First-principles data

At the BLYP level, a V_Ba^× center (site 2 of 2) in barium titanium manganese oxide (Ba3Ti2MnO9) (No. 164) (30 atoms per supercell) shows a M_tot per cell of 4 Bohr magnetons and a largest atomic spin magnetic moment of 2.335 Bohr magnetons.

At the r²SCAN+D3(BJ) level, a neutral Ti vacancy in Cu4TiTe4 (I-42m) (36-atom cell) (remark: doubtful: the moment doesn't fit the electron count, so bands are partly filled on this k-mesh) shows a M_tot per cell of 0.815 Bohr magnetons and a largest atomic spin magnetic moment of 0.079 Bohr magnetons.

According to BLYP, a Ru_Sr center (17-fold site) in monoclinic strontium orthosilicate (1 in every 8 substituted) (remark: doubtful: the run may have ended in a false, metastable or unconverged electronic or spin state) has a M_tot per cell of 2 Bohr magnetons and a largest atomic spin magnetic moment of 1.662 Bohr magnetons.

According to r²SCAN+D3(BJ), Sb substituting for S in AgCuHgSiS4 (I-4) (1 in 16) (remark: doubtful) has a M_tot per cell of 0.333 Bohr magnetons and a largest atomic spin magnetic moment of 0.066 Bohr magnetons.

At the DFT-PBEsol level, a Cr_Cu center in cuprous oxide (No. 224) (1 in every 16 substituted) shows a M_tot per cell of 4.97 Bohr magnetons and a largest atomic spin magnetic moment of 2.924 Bohr magnetons.

According to DFT-PBEsol, Bi substituting for Co in Li2CoSnS4 (Pc) (1 in 4) has a M_tot per cell of 8 Bohr magnetons and a largest atomic spin magnetic moment of 2.051 Bohr magnetons.

According to Hartree-Fock, a Cd_Sn^× center in ilmenite cadmium metastannate (No. 148) (40 atoms per supercell) has a M_tot per cell of 2 Bohr magnetons and a largest atomic spin magnetic moment of 0.688 Bohr magnetons.

According to vdW-DF2, As substituting for Te (next to 3 Ba, 2 Ca and 1 Sr) in Ba2SrCaTe4 (P2/m) (12.5% As) has a M_tot per cell of 0.905 Bohr magnetons and a largest atomic spin magnetic moment of 0.583 Bohr magnetons.

According to DFT-PBEsol, a Cr_Sc center in thortveitite (scandium disilicate) (1 in every 8 substituted) has a M_tot per cell of 3 Bohr magnetons and a largest atomic spin magnetic moment of 2.543 Bohr magnetons.

At the r²SCAN+rVV10 level, a Pd_Si center in magnesium orthosilicate (No. 227) (1 in every 8 substituted) shows a M_tot per cell of 4 Bohr magnetons and a largest atomic spin magnetic moment of 1.699 Bohr magnetons.

At the DFT-r2SCAN level, a Fe_Cu center (site 2 of 2) in intermetallic BaSrCu (No. 1) (1 in every 12 substituted) (remark: doubtful: the moment doesn't fit the electron count, so bands are partly filled on this k-mesh) shows a M_tot per cell of 3.724 Bohr magnetons and a largest atomic spin magnetic moment of 2.905 Bohr magnetons.

According to DFT-PBEsol, a Mn_Ni center in intermetallic NiFe (No. 194) (1 in every 18 substituted) (remark: doubtful) has a M_tot per cell of 55.69 Bohr magnetons.